{"compound": "gas-phase DEA pathway from B(SiH₃)Cl₂ to the fragment anion SiH₃⁻ and its neutral counterpart BCl₂", "method": "B2GP-PLYP-D3(BJ)//ωB97X-D3(BJ)", "remark": "not checked against measurements", "thermodynamic energy threshold E_thr at 0 K [eV]": 2.37}
{"compound": "non-crystalline SiO₂ with 4.1 surface OH groups per square nanometer", "system": "reaction [CH3O3S]* + MoO2Cl2 → Cl* + [CH3O3S]MoO2Cl at a full inhibitor layer of methanesulfonic acid (bound by MeSO3H + OH* → CH3SO3* + H2O; 3.4 per nm²), 1.45 nm² supercell", "method": "rev-vdW-DF2//r²SCAN+rVV10", "remark": "not checked against measurements; one patch of a glass that a learned potential made; the slab has a lower form", "ΔE, separated reactants → adsorbed products [eV]": 0.15, "ΔE_rxn (separated reactants → separated products) [eV]": 0.64}